Formula  Symmetry  Case  Theory  Static dielectric constant
tetragonal Bi2VSbO8  I-4  under 5 GPa  r2SCAN  36.8